First-principles data

self-diffusion in bulk Al by r2SCAN meta-GGA (remark: this method missed its lab check) → VFE of Al 0.74 eV, Al self-interstitial formation energy 3.59 eV
Al self-diffusion along the coincidence interface of Al(111) with N-terminated TiN(111), commensurate 13:12 interface supercell, rotated 16.1°, TiN strained -1.7%/-1.7% by r2SCAN meta-GGA (remark: this method missed its lab check; an idealized interface; may depend on the cell's width; the interface's composition is only metastable; the clean interface may be only metastable) → VFE of Al -0.55 eV